First-principles data

Task: estimate the GGA-PBEsol result for Cs3RbBr4 (Cmmm).
Answer: static dielectric constant 5.8

Q: What does BLYP+D3(BJ) give for Be1 Cd3 S4 (P$\bar{4}$3m, #215)?
A: The static dielectric constant is 9.4.

Task: estimate the r²SCAN result for Li2 Se1 Sn1 Sr1 Te3 (Cm, #8) (remark: doubtful).
Answer: static dielectric constant 11.9

Task: estimate the r²SCAN+D3(BJ) result for O6 P2 Ra1 (P$\bar{3}$1m, #162).
Answer: static dielectric constant 9.8

Q: What does N12 give for Be4 O1 Se3 (P$\bar{4}$3m, #215) (-2% uniaxial strain parallel to [110])?
A: The static dielectric constant is 8.2.

Q: What does GGA-PBEsol give for Bi1 O4 Rb2 Sb1 (C2, #5) (+3% uniaxial strain parallel to [100])?
A: The static dielectric constant is 11.4.

Q: What does r²SCAN give for Ba1 Ca1 Te3 Zn1 (Cmcm, #63)?
A: The static dielectric constant is 13.5.

Task: estimate the GGA-PBEsol result for In2 N4 Sc1 Y1 (P2/m, #10).
Answer: static dielectric constant 49.0

Q: What does GGA-PBEsol give for Al1 In5 P6 (P3m1, #156) (remark: doubtful)?
A: The static dielectric constant is 12.9.

Q: What does r²SCAN give for Li2 Se2 Sr1 (P$\bar{3}$m1, #164)?
A: The static dielectric constant is 8.9.

Q: What does r²SCAN give for CdSiBr6 (R-3)?
A: The static dielectric constant is 16.3.

Task: estimate the GGA-PBEsol result for ordered Rb$_{0.5}$K$_{1.5}$Se (P$\bar{4}$m2, #115).
Answer: static dielectric constant 6.2

Q: What does GGA-PBEsol give for ordered CaSe$_{0.8}$Te$_{0.2}$ (I4/m, #87)?
A: The static dielectric constant is 12.6.

Q: What does GGA-PBEsol give for ordered AlP$_{0.25}$As$_{0.75}$ (P$\bar{4}$m2, #115)?
A: The static dielectric constant is 11.3.

Q: What does GGA-PBEsol give for Ag1 Cl2 Rb1 (P4/nmm, #129)?
A: The static dielectric constant is 13.3.

Q: What does GGA-PBEsol give for ordered CdS$_{0.2}$Te$_{0.8}$ (I$\bar{4}$, #82) (remark: doubtful)?
A: The static dielectric constant is 11.9.